Computed values

GaAs, (Sn_Ga + As_Ga) complex, charge 0, spin 1/2, about Cs symmetry / PBEsol on HSE06 geometries / total spin-up minus spin-down population of the As atoms 0.75 electrons / total spin-up minus spin-down population of the Ga atoms 0.24 electrons / total spin-up minus spin-down population of the Sn atoms 0.01 electrons
unpassivated clean AlSb(110) surface, reaction Sb(CH3)3(g) → Sb(CH3)2* + CH3* (dissociative adsorption; Sb(CH3)2 goes to the Sb atom and CH3 to the Al atom) at two bonded surface atoms (bare Al and bare Sb), 1.61 nm² cell / RPBE//r2SCAN+rVV10 (remark: not checked against measurements) / E_ads of the unreacted molecule (negative = bound) -0.32 eV / energy change on going from the separated reactants to the product -0.66 eV
reaction 2 HfCp2Cl2(g) + 1/2 H2(g) + 2 SiH4(g) → HfSi2(s) + HfCl4(g) + 17/2 C2H2(g) + 3 CH4(g) / r2SCAN+rVV10//rev-vdW-DF2 (remark: this method missed its lab check, putting depositions too far uphill) / electronic contribution to the reaction energy 18.13 eV / reaction Gibbs energy at 200 °C with all gaseous species at partial pressures of 1 bar 11.34 eV / reaction Gibbs energy at 300 °C with all gaseous species at partial pressures of 1 bar 9.99 eV / reaction Gibbs energy at 400 °C with all gaseous species at partial pressures of 1 bar 8.64 eV
transition state for the gas-phase protolysis reaction BCl2OCH3 + CH3OH → BCl(OCH3)2 + HCl, singlet path / ωB97X-D3(BJ) / H···Cl separation in the nascent bond 1.68 Å / MBO(H···Cl) for the bond being formed 0.42
individual fluorine adatom on the surface of monolayer 1T-HfSe2 / PBEsol (remark: the same calculation in r2SCAN+rVV10 missed its lab check on barriers) / E_d (hopping, easiest direction) 0.814 eV
orthorhombic Hf0.5Zr0.5O2 between W(001) electrodes with 6.0 more O per nm², added O atom (bonded to 2 Zr at 2.04 to 2.06 Å and 1 W at 2.07 Å; 1.9 Å into the orthorhombic Hf0.5Zr0.5O2 from the electrode's outer plane that the polarization points towards) at interstitial O (1.9 Å into the orthorhombic Hf0.5Zr0.5O2 from the electrode's outer plane that the polarization points towards) in a stack / LAK ΔSCF on r2SCAN geometries (remark: atoms' shifts narrowly missed their lab check; one small model of the interface; the stack has a lower, rebuilt form; includes a wider rearrangement of the stack; the shift's zero is unsure by a few tenths of an eV) / ΔBE O 1s vs. the mean reference line at 3 to 5.5 Å from the metal in pristine o-Hf0.5Zr0.5O2 -0.60 eV
amorphous gallium zinc oxide with an atomic Ga:Zn ratio of 2:1, Ga atom (bonded to 4 O; 2.62 Å from the defect) at interstitial H (charge -1; as a hydroxyl; nearest metals Ga at 2.4 Å, Ga at 2.5 Å, Ga at 2.6 Å, Ga at 2.8 Å and Zn at 3.0 Å) / LAK on r2SCAN geometries (remark: such values missed their lab check; a learned potential made the glass; metals trap two of the electrons; includes a lasting rearrangement of the glass) / ⁷¹Ga C_Q -15.6 MHz
Si–Si cleavage through H3PO4-assisted water attack on Si(SiH3)3-SiH3 (a molecular model of silicon) in aqueous solution, 3 further explicit waters, etchant at 1 mol/L, associative path / LC-ωPBE-D3(BJ)/SMD//B3LYP-D4 (remark: this method missed its lab check) / Gibbs free energy barrier at 25 °C (largest rise from the reactants or any preceding minimum) 182.3 kJ mol⁻¹ / log₁₀(k_TST/s⁻¹) per bond (25 °C, [etchant] = 1 M) -19.2
clean Ni(111), ordered monolayer of the phosphonic acid C8H19O3P (R-PO(OH)2 → RPO3H* + ½ H2, R = octyl), 3.21 molecules per nm², 1 per cell / BEEF-vdW on rev-vdW-DF2 geometries (remark: this kind of calculation missed its lab check; such changes were mostly too negative) / work function change upon coating -1.14 eV
CuI (F-43m), in tension along [110], other stresses relaxed / RPBE / true stress σ at a tensile strain of 1% 0.38 GPa / true stress σ at a tensile strain of 2.5% 0.90 GPa / true stress σ at a tensile strain of 5% 1.73 GPa / true stress σ at a tensile strain of 7.5% 2.41 GPa / true stress σ at a tensile strain of 10% 2.90 GPa / true stress σ at a tensile strain of 12.5% 3.21 GPa
amorphous InGaZnO4 slab, bare before 7.7 HF per nm² were added, recoil ejection of InF from the surface, kick along the outward normal to the group InF as a whole, which has 3 In-O and 2 In-F bonds to the surface and whose In lies 1.80 Å below the highest atom, 1.16 nm² cell at 0 K, one trajectory after a recoil of 8.361 eV / r2SCAN molecular dynamics (remark: may be off, as the trajectory didn't conserve energy well; a learned potential made the glass) / potential energy change at 238.3 fs 6.45 eV / potential energy change at 301.3 fs 6.68 eV / potential energy change at 395.8 fs 6.42 eV
Si4O5N2/Si(001), O atom (bonded to 2 Si at 1.63 to 1.64 Å with an angle of 130°; 0.2 Å from the defect's centre; 3.2 Å into the amorphous Si4O5N2 from the interface) at an N vacancy (charge 0; spin moment 1 μB; 3.0 Å into the amorphous Si4O5N2 from the interface) in a stack / HSE06 ΔSCF (remark: atoms' shifts narrowly missed their lab check; one small model of the interface; the mean of any spin-split line; atoms move off their sites) / ΔBE(O 1s) vs. the interior mean of defect-free amorphous Si4O5N2 -0.63 eV